Simulation summary

Q: What does optB88-vdW give for L11 NiCu?
A: The calculated energy gap is 0.0 eV.

Q: What does DFT (PBE) give for the (100) surface of WMoSi4 (C2/m) (7.8 Å film)?
A: The density of states within about 0.2 eV of the Fermi energy is 0.540 states/eV per atom.